DFT results

Formula; Symmetry; Functional; Bulk modulus B [GPa]
NbWMo2S8; Pmm2, #25; GFN1-xTB (tight binding); 55